Simulation summary

Q: What does r²SCAN+rVV10 give for the band of the skeletal bend at Ru bonded to six C and three Mo (one mode per cell) at the reacting site after the step Ru(dmbd)(CO)3 → Ru(dmbd)(CO)2* + CO* (dmbd = 2,3-dimethylbutadiene) on bare (110)-oriented Mo (simulation cell of 1.1 nm²) (remark: the product may have lower forms)?
A: The proportion of the band due to the named motion is 17 %.